Calculations on the indium vacancy (VIn) in ordered In0.5Al0.5P (No. 115) (in the growth regime where the defect forms most readily) with r²SCAN with HSE06 band edges yield a formation energy with Fermi level at valence band top (charge -3) of 7.08 eV.

Calculations on the (0001) surface plane of BaMg2O8P2 (No. 148) (half a layer of Ba termination above O, from the bulk band edges) with r²SCAN yield an electron affinity of -1.06 eV.

With r²SCAN with HSE06 band edges, we obtain for a gallium-on-yttrium antisite (GaY) in yttrium silver gallium sulfide (YAg2GaS4) (No. 1) (1a position (0.86, 0.08, 0.44), optimal growth conditions for forming this defect) a formation energy with Fermi level in mid gap of 0.53 eV.

Calculations on CeI2S2 (No. 2) with r²SCAN+rVV10 yield a layer electron affinity of 5.54 eV, a layer thickness between outermost nuclei of 4.07 Å, a layer spacing in the crystal of 6.88 Å and a shortest contact between layers of 3.65 Å.

With r²SCAN+rVV10, we obtain for Rb2CeBr8 (C2/m) a nearest neighbours (Br–Br) of 2.41 Å, a nearest neighbours (Ce–Br) of 2.78 Å and a nearest neighbours (Rb–Br) of 3.33 Å.

With r²SCAN, we obtain for the (100) surface of Sr3Pd3Zn (Cmcm) (ending in Sr3Pd3Zn over Sr3Pd3Zn) a surface energy of 0.81 J/m2.

With HSE06, we obtain for the (100) surface plane of Cu2S2Se2SiZn (No. 5) (half a layer of Cu termination above SeS, from the bulk band edges) an ionization energy of 5.26 eV.

Calculations on a hydrogen interstitial (H_i) in PSrTe3 (No. 14) (in the growth regime where the defect forms most readily) with r²SCAN+rVV10 with HSE06 band edges yield a formation energy with Fermi level in mid gap of 1.65 eV.

With r²SCAN+U, we obtain for the (010) surface plane of FFeO3Se (No. 14) (F (out of O2F) termination above half a layer of Fe, Se, O, O2F, 2 O (out of O2F) and O) a surface energy of 0.69 J/m2.

Calculations on Sb vacancy in Sb2S3 (C2/m) (site 4i at 0.25 0 0.68) with HSE06 (remark: further charges may be stable) yield a transition level above valence band (+1/-3) of 0.80 eV and a transition level below conduction band (+1/-3) of 0.97 eV.

Calculations on a self-trapped hole polaron in aluminum vanadium oxide (AlVO4) (No. 12) with r²SCAN yield a trapping energy of 0.50 eV, a level above valence band of 1.31 eV, a distortion energy of 0.81 eV and a hopping barrier of 0.10 eV.

With r²SCAN+U, we obtain for the (01-1) surface of Fe5(PO4)4 (P-1) (ending in FeO over O, from the bulk band edges) an electron affinity of 5.28 eV.

With r²SCAN with HSE06 band edges, we obtain for Mg on Sr's site in SrMg2N2 (P-3m1) (in the growth that favours it most) a formation energy with Fermi level in mid gap of 1.31 eV.

With r²SCAN, we obtain for interstitial molybdenum diffusion in ordered zinc-blende In0.5Ga0.5As (doubly positive, unpaired electrons: 2) (remark: The search reached its limit of time before it had tried every likely hop, so a lower path is likelier than usual; If the spin changes on the way, to 4 unpaired electrons, the barrier in r2SCAN could be as low as 0.62 eV; If the spin changes on the way, to 4 unpaired electrons, the barrier in HSE06 could be as low as 0.62 eV) a migration barrier (within the (0 0 1) plane) of 0.85 eV and a upper bound on the migration barrier (in all three dimensions) of 1.15 eV.

Calculations on nitrogen on the oxygen site (N_O) in O5PV (No. 85) (Wyckoff site 2c, atomic coordinates 0.25, 0.25, 0.75) with HSE06 (remark: further charges may be stable) yield a transition level above valence band (+3/-1) of 1.24 eV and a transition level below conduction band (+3/-1) of 1.86 eV.

With r²SCAN with HSE06 band edges, we obtain for silicon on the antimony site (SiSb) in Ba2NdO6Sb (No. 148) (in the growth regime where the defect forms most readily) (remark: further charges may be stable) a formation energy with Fermi level at valence band top (charge 0) of 3.45 eV and a formation energy with Fermi level at valence band top (charge -1) of 4.97 eV.

With r²SCAN, we obtain for the (112) surface plane of La-Ir-Pt-Al compound La2Ir3PtAl4 (No. 115) (IrAl termination above La2IrPtAl2) a surface energy of 1.40 J/m2.

With HSE06, we obtain for fluorine on the oxygen site (FO) in silver tantalum oxide (Ag2Ta4O11) (No. 167) (36f site at (0.03, 0.28, 0.53)) (remark: further charges may be stable) a transition level above valence band (+1/0) of 4.13 eV and a transition level below conduction band (+1/0) of 0.00 eV.

With r²SCAN+rVV10, we obtain for the neutral antimony vacancy (VSb) in ordered In0.875Al0.125Sb (No. 216) (16e (0.88, 0.88, 0.88), Sb-rich environment) a unrelaxed formation energy of 3.21 eV.

Calculations on the (102) surface of B2CS (I-42d) (ending in B over B2C2S2, from the bulk band edges) with HSE06 yield an electron affinity of 3.72 eV.

Calculations on Cs on Er's site in CsErZnSe3 (Cmcm) (in the growth that favours it most) with r²SCAN+rVV10 with HSE06 band edges (remark: further charges may be stable) yield a formation energy with Fermi level in mid gap of 1.81 eV.

With r²SCAN, we obtain for the (100) surface plane of tantalum carbide (Ta2C) (No. 58) (half a layer of C termination above 2 Ta) a surface energy of 3.61 J/m2.

Calculations on sulfur on the phosphorus site (SP) in barium indium phosphide (Ba2In5P5) (No. 62) (Wyckoff site 4c, atomic coordinates 0.38, 0.25, 0.51) with HSE06 yield a transition level above valence band (+1/0) of 0.84 eV and a transition level below conduction band (+1/0) of 0.02 eV.

With r²SCAN, we obtain for the (110) surface plane of L12 HfRh3 (HfRh termination above 2 Rh and, on the other side, 2 Rh termination above HfRh) a mean surface energy of 2.51 J/m² and a mean tensile surface stress averaged over directions of 1.8 N/m.